{"formula": "splitting of SiH3N(CH3)2* into co-products N(CH3)2* and SiH3* on the (110) face of tungsten", "xc": "optB88-vdW//rev-vdW-DF2", "remark": "the same calculation in rev-vdW-DF2 missed its lab check; it probably has a faster way to split", "activation barrier from the adsorbed reactant [eV]": 0.48, "energy of the transition state relative to the gas-phase reactant [eV]": -2.63}
{"formula": "a-InGaZnO (In:Ga:Zn = 4:2:3)", "case": "O atom (of a hydroxyl; neighbours Ga at 1.89 Å (which has 5 O), Zn at 1.93 Å (4 O); H at 0.995 Å; 0.99 Å from the defect) at interstitial H (charge +1; as a hydroxyl; nearest metals Ga at 2.3 Å, Zn at 2.4 Å, Ga at 2.8 Å, In at 3.1 Å and Zn at 3.2 Å)", "xc": "HSE06 on r²SCAN geometries", "remark": "such values missed their lab check; a learned potential made the glass; the sign means little, as η is near 1", "quadrupole coupling C_Q of ¹⁷O [MHz]": -5.07, "field-gradient asymmetry η": 0.91}
{"formula": "the aqueous cleavage of the Ge-H bond of Ge(OH)3-H by F⁻", "case": "3 further explicit waters, etchant at 1 mol/L, associative path", "xc": "DLPNO-CCSD(T)/CBS//B3LYP-D4 plus ωB97M-V/SMD solvation", "remark": "this method missed its lab check; ωB97M-V's barriers for Ge and SiGe are far above those from measured etch rates", "Gibbs energy barrier at 25 °C (largest rise from the reactants or any minimum reached first) [kJ/mol]": 160.1, "log10 of the Eyring rate per bond in s⁻¹ (25 °C, 1 mol/L of etchant)": -15.3}
{"formula": "SiO2 (amorphous, surface OH: 4.1 nm⁻²)", "case": "band of the O-H stretch of weakly hydrogen-bonded OH bonded to Si (one mode per cell) at the reacting site before the step O-H* + HfCl4 → O-HfCl3* + HCl, 1.5 nm² surface cell", "xc": "GGA-PBEsol", "remark": "not checked against measurements; one small patch, and a learned potential made the glass; rough, from few k-points", "infrared intensity (per cell, summed over both in-plane directions) [km/mol]": 280}
{"formula": "gaseous LaCl2(SMe)⁻", "case": "doublet, anion of: dichloro(methanethiolato)lanthanum", "xc": "ωB97X-D3(BJ)", "zero-point energy [eV]": 1.094, "lowest harmonic wavenumber [cm-1]": 38, "highest harmonic wavenumber [cm-1]": 3147}
{"formula": "gaseous SiF3(OH)⁻", "case": "doublet, anion of: trifluoro(hydroxy)silane", "xc": "ωB97X-D3(BJ)", "remark": "the ion is at best metastable", "zero-point energy [eV]": 0.599, "lowest harmonic wavenumber [cm-1]": 184, "highest harmonic wavenumber [cm-1]": 3904}
{"formula": "AlH(N(CH3)2)2 adsorbed on Al-terminated RuAl(100)", "xc": "rev-vdW-DF2", "Al-H bond length within the adsorbate [Å]": 1.73}
{"formula": "the gas-phase reaction TiBr3 → TiBr2 + Br", "xc": "a collision-limit estimate on PBE0-D3(BJ) with Lindemann falloff", "remark": "not checked against measurements", "log10 of an upper bound on the rate constant in s⁻¹ (300 °C, in 100 Pa of N2)": -19.2}
{"formula": "amorphous SiO2 film on amorphous InGaZnO4", "case": "Zn atom (bonded to 5 O at 1.98 to 2.30 Å; 2.7 Å from the defect's centre; 0.2 Å into the amorphous InGaZnO4 from the interface) at an O vacancy with added F (charge +1; 2.1 Å into the amorphous SiO2 from the interface) in a stack", "xc": "PBEsol ΔSCF on HSE06 geometries", "remark": "atoms' shifts narrowly missed their lab check; one small model of the interface; includes a wider rearrangement of the stack; atoms move off their sites", "core-level Zn 2p binding-energy shift (relative to the mean line inside the amorphous InGaZnO4 without the defect) [eV]": 0.49, "initial-state part of the Zn 2p shift (relative to the mean line inside the amorphous InGaZnO4 without the defect) [eV]": 0.14, "final-state (screening) part of the Zn 2p shift (relative to the mean line inside the amorphous InGaZnO4 without the defect) [eV]": 0.35}
{"formula": "HCOOH on O-precovered Mo(110) (half monolayer, threefold hollows, 2×1 periodicity)", "case": "molecular adsorbate, areal density 0.89 nm⁻²", "xc": "r²SCAN+rVV10", "remark": "at best metastable, as a reacted form is lower in r2SCAN+rVV10", "shortest bond from adsorbate O to surface Mo [Å]": 2.20, "shortest hydrogen bond (O-H···O, from the adsorbate's H to the acceptor) [Å]": 1.44, "largest change in O-H bond length on adsorption [Å]": 0.089, "largest change in C-O bond length on adsorption [Å]": -0.068, "largest change in C-H bond length on adsorption [Å]": -0.006}
{"formula": "the aqueous cleavage of the Si-H bond of Si(NH2)3-H (a cluster model of hydrogen-rich nitride or polysilazane) by OH⁻", "case": "3 further explicit waters, etchant at 1 mol/L, associative path", "xc": "r²SCAN-D4/SMD//B3LYP-D4", "remark": "this method missed its lab check", "Gibbs energy barrier at 25 °C (largest rise from the reactants or any minimum reached first) [kJ/mol]": 55.2, "log10 of the Eyring rate per bond in s⁻¹ (25 °C, 1 mol/L of etchant)": 3.1}
{"formula": "gas-phase reaction Fe(CO)4(OH2) → Fe(CO)3(OH2) + CO", "xc": "a collision-limit estimate on ωB97M(2)//PBE0-D3(BJ)", "remark": "not checked against measurements; far from the other functionals; a ground state's spin is unsure", "log10 of an upper bound on the high-pressure rate constant in s⁻¹ (200 °C)": -1.7, "log10 of an upper bound on the high-pressure rate constant in s⁻¹ (300 °C)": 2.0, "log10 of an upper bound on the high-pressure rate constant in s⁻¹ (400 °C)": 4.6}